Simulation summary

Calculations on the model's 2 O atoms bonded to three Ga and one Zn in the amorphous InGa3Zn2O8 in a stack of a-Al2O3-coated a-InGa3Zn2O8 with PBEsol on HSE06 geometries (remark: atoms' shifts narrowly missed their lab check; one small model of the interface) yield a mean initial-state ΔBE(O 1s) relative to the a-InGa3Zn2O8 interior average of 0.50 eV, a minimum O 1s binding-energy shift in the initial-state approximation, referenced to the mean line inside the amorphous InGa3Zn2O8 layer of 0.11 eV and a highest O 1s core-level BE shift excluding final-state effects, referenced to the mean line inside the amorphous InGa3Zn2O8 of 0.88 eV.
With r2SCAN, we obtain for the 13 non-hydroxyl O atoms (those within 4 Å of the defect) at interstitial H (charge -1; as a hydroxyl; nearest metals In at 2.6 Å, In at 2.8 Å, Ga at 2.9 Å, Ga at 3.0 Å and Ga at 3.4 Å) in amorphous In-Ga mixed oxide with a molar In-to-Ga ratio of 1:2 (remark: not checked against measurements; a learned potential made the glass; metals trap two of the electrons, and in HSE06 such forms are almost never as stable as charge +1; without the cell's charged background, about 0.2 eV higher per unit of positive charge) an average initial-state O 1s BE shift vs. the same atoms in the defect-free cell of -0.18 eV.
With r2SCAN, we obtain for the 13 O atoms (those within 4 Å of the defect) at an O vacancy holding one H (charge +1; as H on metal; the missing O was bonded to 1 In and 2 Zn; nearest metals Zn at 2.0 Å, In at 2.1 Å, Zn at 2.3 Å, Ga at 2.8 Å and Ga at 3.0 Å) in InGaZnO4 in the amorphous phase (remark: not checked against measurements; a learned potential made the glass; without the cell's charged background, about 0.2 eV higher per unit of positive charge) an average initial-state O 1s BE shift vs. the same atoms in the defect-free cell of 0.15 eV.
With r2SCAN, we obtain for the 13 O atoms (those within 4 Å of the defect) at interstitial H (charge -1; as H on metal; nearest metals Ga at 1.5 Å, Ga at 1.8 Å, Ga at 3.0 Å, Ga at 3.1 Å and Ga at 3.2 Å) in amorphous Ga-Zn oxide (Ga:Zn = 5:1) (remark: not checked against measurements; a learned potential made the glass; usually not the lowest form at this charge; without the cell's charged background, about 0.2 eV higher per unit of positive charge) an average initial-state O 1s BE shift vs. the same atoms in the defect-free cell of -0.23 eV.
Calculations on the 12 non-hydroxyl O atoms (those within 4 Å of the defect) at interstitial H (charge -1; as a hydroxyl; nearest metals Ga at 2.3 Å, Zn at 2.4 Å, Zn at 2.7 Å, Zn at 2.8 Å and In at 3.0 Å) in amorphous mixed oxide of indium, gallium and zinc in the atomic proportions 1:3:6 with r2SCAN (remark: not checked against measurements; a learned potential made the glass; metals trap two of the electrons, and in HSE06 such forms are almost never as stable as charge +1; without the cell's charged background, about 0.2 eV higher per unit of positive charge) yield an average initial-state O 1s BE shift vs. the same atoms in the defect-free cell of 0.17 eV.
With PBEsol on HSE06 geometries, we obtain for the model's 4 O atoms bonded to two Si in the amorphous Al2O3 in a stack of Si(001)–Al2O3 interface (remark: atoms' shifts narrowly missed their lab check; one small model of the interface) a mean initial-state ΔBE(O 1s) relative to the a-Al2O3 interior average of 0.46 eV, a minimum O 1s binding-energy shift in the initial-state approximation, referenced to the mean line inside the amorphous Al2O3 layer of 0.29 eV and a highest O 1s core-level BE shift excluding final-state effects, referenced to the mean line inside the amorphous Al2O3 of 0.59 eV.
With PBEsol on r2SCAN geometries, we obtain for the model's 14 O atoms bonded to two Hf and two Mo in the monoclinic HfO2(010) in a stack of monoclinic HfO2(010) film with Mo(110) top and bottom electrodes and 5.6 × 10¹⁴ cm⁻² of extra oxygen (remark: atoms' shifts narrowly missed their lab check; one small model of the interface; the shift's zero is unsure by a few tenths of an eV) a mean initial-state O 1s binding energy relative to its average 3 to 5.5 Å from the metal electrode in (010)-oriented monoclinic HfO2 of 0.30 eV, a minimum O 1s initial-state CLS relative to the average binding energy 3 to 5.5 Å from the metal in m-HfO2(010) of 0.10 eV and a highest initial-state ΔEB(O 1s) relative to the mean EB between 3 and 5.5 Å from the metal in monoclinic HfO2(010) of 0.51 eV.
Calculations on the 10 O atoms (those within 4 Å of the defect) at interstitial H (charge -1; as H on metal; nearest metals Zn at 1.6 Å, Zn at 1.8 Å, In at 2.6 Å, In at 2.8 Å and Zn at 3.2 Å) in amorphous In-Zn mixed oxide with a molar In-to-Zn ratio of 1:1 with r2SCAN (remark: not checked against measurements; a learned potential made the glass; usually not the lowest form at this charge; includes a lasting rearrangement of the glass; without the cell's charged background, about 0.2 eV higher per unit of positive charge) yield an average initial-state O 1s BE shift vs. the same atoms in the defect-free cell of 0.03 eV.
With r2SCAN, we obtain for the 12 O atoms (those within 4 Å of the defect) at an O vacancy (charge +2; the missing O was bonded to 2 In and 1 Ga; nearest metals Ga at 2.0 Å, In at 2.0 Å, In at 2.9 Å, In at 3.4 Å and Ga at 3.5 Å) in amorphous In-Ga-Zn oxide (In:Ga:Zn = 1:2:1) (remark: not checked against measurements; a learned potential made the glass; includes a lasting rearrangement of the glass; without the cell's charged background, about 0.2 eV higher per unit of positive charge) an average initial-state O 1s BE shift vs. the same atoms in the defect-free cell of 0.14 eV.
With r2SCAN, we obtain for the 10 non-hydroxyl O atoms (those within 4 Å of the defect) at interstitial H (charge +1; as a hydroxyl; nearest metals Zn at 2.5 Å, Zn at 2.6 Å, In at 2.7 Å, In at 3.0 Å and Zn at 3.3 Å) in amorphous mixed oxide of indium, gallium and zinc in the atomic proportions 5:1:6 (remark: not checked against measurements; a learned potential made the glass; without the cell's charged background, about 0.2 eV higher per unit of positive charge) an average initial-state O 1s BE shift vs. the same atoms in the defect-free cell of 0.01 eV.
With r2SCAN, we obtain for the 13 O atoms (those within 4 Å of the defect) at an O vacancy holding one H (charge +1; as H on metal; the missing O was bonded to 2 Ga and 1 Zn; nearest metals Zn at 1.9 Å, Ga at 2.1 Å, Ga at 2.2 Å, Ga at 3.2 Å and Zn at 3.2 Å) in amorphous Ga-Zn mixed oxide with a molar Ga-to-Zn ratio of 1:1 (remark: not checked against measurements; a learned potential made the glass; without the cell's charged background, about 0.2 eV higher per unit of positive charge) an average initial-state O 1s BE shift vs. the same atoms in the defect-free cell of 0.03 eV.
With PBEsol on HSE06 geometries, we obtain for the model's 59 O atoms bonded to two Si in the amorphous SiO2 in a stack of nitrided SiO2 on the (0001) and (000-1) faces of 4H-SiC (remark: atoms' shifts narrowly missed their lab check; one small model of the interface) a mean initial-state ΔBE(O 1s) relative to the a-SiO2 interior average of 0.02 eV, a minimum O 1s binding-energy shift in the initial-state approximation, referenced to the mean line inside the amorphous SiO2 layer of -0.30 eV and a highest O 1s core-level BE shift excluding final-state effects, referenced to the mean line inside the amorphous SiO2 of 0.35 eV.
With r2SCAN, we obtain for the 10 non-hydroxyl O atoms (those within 4 Å of the defect) at interstitial H (charge +1; as a hydroxyl; nearest metals Ga at 2.5 Å, In at 2.5 Å, In at 2.5 Å, Zn at 2.7 Å and In at 3.3 Å) in amorphous mixed oxide of indium, gallium and zinc in the atomic proportions 4:1:1 (remark: not checked against measurements; a learned potential made the glass; without the cell's charged background, about 0.2 eV higher per unit of positive charge) an average initial-state O 1s BE shift vs. the same atoms in the defect-free cell of 0.14 eV.
With r2SCAN, we obtain for the 13 O atoms (those within 4 Å of the defect) at an O vacancy holding one H (charge +1; as H on metal; the missing O was bonded to 3 In and 1 Ga; nearest metals Ga at 1.8 Å, In at 2.3 Å, In at 2.4 Å, Ga at 3.2 Å and In at 3.3 Å) in amorphous In-Ga oxide (In:Ga = 1:1) (remark: not checked against measurements; a learned potential made the glass; without the cell's charged background, about 0.2 eV higher per unit of positive charge) an average initial-state O 1s BE shift vs. the same atoms in the defect-free cell of -0.01 eV.
Calculations on the 11 non-hydroxyl O atoms (those within 4 Å of the defect) at interstitial H (charge -1; as a hydroxyl; nearest metals In at 2.7 Å, In at 2.8 Å, In at 2.9 Å, Ga at 2.9 Å and Zn at 3.1 Å) in amorphous mixed oxide of indium, gallium and zinc in the atomic proportions 3:1:1 with r2SCAN (remark: not checked against measurements; a learned potential made the glass; it may ionize in a larger cell; metals trap two of the electrons, and in HSE06 such forms are almost never as stable as charge +1; includes a lasting rearrangement of the glass; without the cell's charged background, about 0.2 eV higher per unit of positive charge) yield an average initial-state O 1s BE shift vs. the same atoms in the defect-free cell of 0.08 eV.
Calculations on the model's 3 O atoms bonded to two Al and one Mo in the amorphous Al2O3 in a stack of a-Al2O3 with Mo(110) top and bottom electrodes with PBEsol on r2SCAN geometries (remark: atoms' shifts narrowly missed their lab check; one small model of the interface; the stack has a lower, rebuilt form; the shift's zero is unsure by a few tenths of an eV) yield a mean oxygen 1s core-level binding-energy shift (initial state) from the average over the amorphous Al2O3 region 3 to 5.5 Å from the metal of -0.19 eV, a minimum initial-state contribution to the O 1s binding-energy shift, measured from the mean line 3 to 5.5 Å into the amorphous Al2O3 from the metal of -0.26 eV and a highest O 1s binding energy shift without final-state screening, with zero at the mean line in amorphous Al2O3 at a distance of 3 to 5.5 Å from the metal of -0.06 eV.